First-principles data

At the MACE-MPA-0 (machine-learned potential) level, hexagonal Na$_2$NiCuAs$_2$ (space group #187) shows a formation energy from the elements of -0.23 eV/atom. According to SCAN+rVV10, tetragonal La$_2$Li$_3$AlGa$_4$ (space group #115) (remark: doubtful: it includes the strain energy of another functional's geometry) has a formation energy from the elements of -0.49 eV/atom. At the r2SCAN+D4 level, tetragonal CFN (space group #107) (remark: doubtful: it includes the strain energy of another functional's geometry) shows a formation energy from the elements of -0.07 eV/atom. At the DFT (LDA) level, monoclinic InSc$_3$STe$_5$ (space group #8) (remark: doubtful: it includes the strain energy of another functional's geometry) shows a formation energy from the elements of -1.04 eV/atom.